Ba$_{2}$HfTiO$_{6}$ (barium hafnium titanium oxide) (P4/mmm) by GGA-PBEsol (remark: doubtful: the cells may differ in a second way, such as a distortion that only some of them made, so their differences needn't come from the stated change) -> ρ 7.383 g/cc, mean nearest-neighbour (NN) spacing 2.171 Å
In$_{2}$O$_{3}$ (indium oxide) (R3m) by GGA-PBEsol -> ρ 6.852 g/cc, mean nearest-neighbour (NN) spacing 2.126 Å, lattice parameter a 3.515 Å, c-axis length 18.87 Å, average distance from the In site to the atoms in its nearest-neighbour shell 2.179 Å [experiment: In2O3 (cubic, Ia-3): density 7.18 g/cm³ (298 K)]
MgSn2ZnO4 (Pmmm) by GGA-PBE -> ρ 5.817 g/cc, mean nearest-neighbour (NN) spacing 2.175 Å, lattice parameter a 3.288 Å, lattice parameter b 4.328 Å, c-axis length 7.846 Å, average distance from the Sn site to its 6 nearest neighbors 2.445 Å
Ca$_{2}$Zr$_{2}$Se$_{3}$Te$_{3}$ (Amm2) by GGA-PBEsol -> ρ 4.882 g/cc, mean nearest-neighbour (NN) spacing 2.787 Å, lattice parameter a 6.368 Å, lattice parameter b 6.976 Å, c-axis length 13.51 Å, average distance from the Ca site to its 12 nearest neighbors 3.688 Å
W (Im$\bar{3}$m) by GGA-PBEsol -> ρ 19.43 g/cc, mean nearest-neighbour (NN) spacing 2.733 Å, lattice parameter a 3.156 Å, average distance from the W site to its 8 nearest neighbors 2.733 Å [experiment: density 19.3 g/cm³ (bcc, wire), a = 3.16 Å (powder, Debye-Scherrer X-ray diffraction)]
SnSrTiZrO$_{6}$ (F$\bar{4}$3m) by GGA-PBEsol -> ρ 5.674 g/cc, mean nearest-neighbour (NN) spacing 2.136 Å, lattice parameter a 8.024 Å, average distance from the Sn site to its 12 nearest neighbors 2.838 Å
Mn (Im-3m) by GGA-PBE (remark: not the ground state) -> ρ 8.280 g/cc, mean nearest-neighbour (NN) spacing 2.428 Å, lattice parameter a 2.804 Å, average distance from the Mn site to its 8 nearest neighbors 2.428 Å [experiment: Mn (alpha, I-43m): density 7.44 g/cm³ (293 K)]
rock-salt PbTe by GGA-PBE -> ρ 7.851 g/cc, mean nearest-neighbour (NN) spacing 3.284 Å, lattice parameter a 6.567 Å, average distance from the Pb site to its 6 nearest neighbors 3.284 Å [experiment: density 8.2 g/cm³ (rock salt, 300 K), a = 6.443 Å (cubic)]
ordered PtGe$_{0.25}$Si$_{0.75}$ (R3m) by LDA -> ρ 13.17 g/cc, mean nearest-neighbour (NN) spacing 2.482 Å, lattice parameter a 6.916 Å, c-axis length 8.556 Å, average distance from the Pt site to its 13 nearest neighbors 2.921 Å
Y$_{2}$AlN$_{3}$ (yttrium aluminum nitride) (Immm) by r²SCAN -> ρ 5.362 g/cc, mean nearest-neighbour (NN) spacing 2.231 Å, lattice parameter a 3.249 Å, lattice parameter b 4.815 Å, c-axis length 9.771 Å, average distance from the Y site to its 6 nearest neighbors 2.385 Å
Ni4Cu3In7 (P3m1), at 20 GPa by GGA-PBEsol (remark: doubtful) -> ρ 9.763 g/cc, mean nearest-neighbour (NN) spacing 2.536 Å, min. In–1NN distance 2.531 Å, longest In–X distance (X = first-shell neighbor) 3.191 Å, change in cell volume -21.36 %
rock-salt SnP (Fm-3m), +3% uniaxial strain along [001] by GGA-PBEsol -> ρ 5.810 g/cc, mean nearest-neighbour (NN) spacing 2.744 Å, min. P–1NN distance 2.744 Å, longest P–X distance (X = first-shell neighbor) 2.840 Å, average Poisson strain -0.473 % [experiment: SnP (NaCl type, Fm-3m): density 5.86 g/cm³ (high-pressure phase quenched to ambient, powder X-ray diffraction)]